Calculated properties

intermediate in the aqueous cleavage of the Ga-O bond of Ga(OH)2(H2O)-OIn(OH)2(H2O) (a cluster model of an oxide of In, Ga, Zn or Sn, such as IGZO or ITO) by F⁻, 3 further explicit waters, etchant at 1 mol/L, a path on which the metal first binds the new group; at this point: with the bond whole and a new group other than water on the metal / B3LYP-D4/C-PCM / angle of the new bond relative to the bond to the leaving group 176 degrees